Computed values

Q: What does SCAN give for the (010) surface of CdPbO2 in P21/m (8.0 Å film) (remark: doubtful: it includes the strain energy of another functional's geometry)?
A: The specific surface energy is 0.53 J m⁻².

Q: What does optB88-vdW give for the (010) face of orthorhombic LiGaS2 (slab thickness = 15.8 Å) (remark: doubtful: it includes the strain energy of another functional's geometry)?
A: The specific surface energy is 0.64 J m⁻².

Q: What does PBEsol give for the (010) face of ZrPtGe2 in No. 31 (slab thickness = 18.6 Å)?
A: The specific surface energy is 1.32 J m⁻².

Task: estimate the r2SCAN result for the (010) surface of VCrAs2 in Pmc21 (12.3 Å film).
Answer: specific surface energy 2.22 J m⁻²

Q: What does SevenNet-0 (machine-learned potential) give for the (001) surface of MgGeO2 in Pnma (10.1 Å film)?
A: The specific surface energy is 0.34 J m⁻².

Q: What does MACE-MPA-0 (machine-learned potential) give for the (010) surface of Sn4GeS3Te2 in R3m (6.2 Å film)?
A: The specific surface energy is 0.27 J m⁻².

Task: estimate the LDA result for the (10-10) face of wurtzite ZnSe (slab thickness = 13.8 Å) (remark: doubtful: it includes the strain energy of another functional's geometry).
Answer: specific surface energy 0.47 J m⁻²
As measured, ZnSe (F-43m) has a surface energy of 0.6 J/m² ((110) face, fracture energy, fracture experiments).

Q: What does EAM (force field) give for the (110) face of AgCuAl2 in No. 99 (slab thickness = 4.0 Å)?
A: The specific surface energy is 1.19 J m⁻².

Q: What does PW91 give for the (111) surface of La2MnGa6 in Fm-3m (5.1 Å film) (remark: doubtful)?
A: The specific surface energy is 1.13 J m⁻².

Q: What does LDA give for the (100) face of BaPtSi3 in No. 107 (slab thickness = 6.6 Å) (remark: doubtful: it includes the strain energy of another functional's geometry)?
A: The specific surface energy is 1.18 J m⁻².

Task: estimate the PBEsol result for the (010) face of NaCuO2 in No. 12 (slab thickness = 8.3 Å) (remark: doubtful: it includes the strain energy of another functional's geometry).
Answer: specific surface energy 1.66 J m⁻²

Task: estimate the PET-MAD-S 1.6 (machine-learned potential) result for the (111) surface of vacancy-ordered double perovskite Rb2SnBr6 in Fm-3m (12.7 Å film).
Answer: specific surface energy 0.08 J m⁻²

Q: What does PBEsol give for the (100) surface of NaScZn4N4 in P2/m (17.3 Å film)?
A: The specific surface energy is 0.77 J m⁻².

Q: What does PBEsol give for the (100) face of PdNi3 in No. 59 (slab thickness = 8.3 Å)?
A: The specific surface energy is 1.98 J m⁻².

Q: What does PBEsol give for the (111) face of cubic PdSe2 (slab thickness = 10.9 Å) (remark: doubtful: it includes the strain energy of another functional's geometry)?
A: The specific surface energy is 0.74 J m⁻².

Task: estimate the LAK result for the (0001) face of β-Si3N4 (slab thickness = 7.2 Å) (remark: doubtful: it includes the strain energy of another functional's geometry).
Answer: specific surface energy 3.03 J m⁻²
Measurements on Si3N4 (phase not stated) find a mean surface energy of 1.8 J/m² (clean powder surface).

Task: estimate the SevenNet-l3i5 (machine-learned potential) result for the (010) face of RbK5Cl6 in No. 12 (slab thickness = 20.0 Å).
Answer: specific surface energy 0.26 J m⁻²

Q: What does PET-MAD-S 1.6 (machine-learned potential) give for the (001) face of TiAl in No. 12 (slab thickness = 17.3 Å)?
A: The specific surface energy is 2.65 J m⁻².

Q: What does PW91 give for the (001) face of ZrPtSi in No. 62 (slab thickness = 15.1 Å) (remark: doubtful: it includes the strain energy of another functional's geometry)?
A: The specific surface energy is 2.23 J m⁻².

Q: What does MACE-MPA-0 (machine-learned potential) give for the (10-10) face of wurtzite CdS in No. 186 (slab thickness = 7.1 Å)?
A: The specific surface energy is 0.29 J m⁻².

Q: What does PBE give for the (100) face of rutile-type IrO2 (slab thickness = 6.8 Å)?
A: The specific surface energy is 1.89 J m⁻².

Task: estimate the r2SCAN result for the (010) face of RuCuBC in No. 38 (slab thickness = 7.0 Å) (remark: doubtful: it includes the strain energy of another functional's geometry).
Answer: specific surface energy 1.80 J m⁻²

Q: What does LDA give for the (0001) face of α-Rh2O3 (slab thickness = 9.2 Å) (remark: doubtful: it includes the strain energy of another functional's geometry)?
A: The specific surface energy is 1.83 J m⁻².

Q: What does r2SCAN give for the (010) face of GeCSi6 in No. 8 (slab thickness = 7.3 Å)?
A: The specific surface energy is 1.34 J m⁻².